PBE0-D3(BJ)//ωB97X-D3(BJ) run on gas-phase dissociative ionization e⁻ + BMe2(OPh) → BMe(OPh)⁺ + CH3 + 2 e⁻ (remark: not checked against measurements) finished: thermodynamic threshold (T = 0 K) = 10.09 eV
harmonic transition-state theory on r2SCAN+rVV10//rev-vdW-DF2 run on bond scission in MoCl₃* yielding MoCl₂* + Cl* on Si-terminated Mo₃Si(110) after adsorption of an additional 17.7 Si atoms nm⁻², slab cell with a surface area of 1.35 nm² (remark: the same calculation in rev-vdW-DF2 missed its lab check on clean surfaces' barriers; the surface itself rearranges; an adsorbed state may be short-lived; the search may have missed a lower arrangement of the layer) finished: log10(kf/s⁻¹) at 200 °C = 9.8, log10(kf/s⁻¹) at 300 °C = 10.2, log10(kf/s⁻¹) at 400 °C = 10.6, log10 of the reverse reaction rate per site in s⁻¹ at unit coverages and 300 °C = 4.6